Calculated properties

amorphous HfO2 surface with an OH density of 6.7 nm⁻², H2O adsorbed on a full inhibitor layer of acetic acid (bound by AcOH + OH* → C2H3O2* + H2O; 6.7 per nm²), supercell area of 1.19 nm²
functional: r2SCAN+rVV10
remark: one patch of a glass that a learned potential made
molar entropy of adsorption (harmonic) at 250 °C and 1 bar: -142 J/(mol K)

hydroxylated ZrO2(-111) in the monoclinic phase, with 4.5 bridging OH/nm², bis(acetylacetonato)dioxomolybdenum adsorbed, supercell area of 1.33 nm²
functional: r2SCAN+rVV10
remark: includes a rearrangement of the surface
molar entropy of adsorption (harmonic) at 250 °C and 1 bar: -253 J/(mol K)

β-Si3N4(0001) with surface group densities of 6.0 nm⁻² (OH) and 6.0 nm⁻² (NH), trimethoxy(propyl)silane adsorbed, supercell area of 1.50 nm²
functional: r2SCAN+rVV10
remark: the slab has a lower form
molar entropy of adsorption (harmonic) at 250 °C and 1 bar: -218 J/(mol K)